DFT results

According to r2SCAN, ScBi2O4Cl (P4/mmm, #123) has a formation energy from the elements of -2.13 eV atom⁻¹.